Calculated properties

According to DFT (r2SCAN), the (001) facet of intermetallic WIr$_{2}$ in Cmcm, orthorhombic has a surface energy γ of 2.88 J m-2. At the DFT (r2SCAN) level, the (20-21) facet of hafnium rhodium germanide (HfRhGe) in P-62m, hexagonal shows a surface energy γ of 1.79 J m-2. At the DFT (r2SCAN) level, the (11-23) facet of strontium gallium oxide (Sr$_{3}$Ga$_{2}$O$_{6}$) in R3c, rhombohedral (remark: perhaps lowered by a distortion) shows a surface energy γ of 1.16 J m-2. According to DFT (r2SCAN), the (110) surface of ZnInGaO4 in Imma (remark: may be polar) has a surface energy γ of 1.48 J m-2.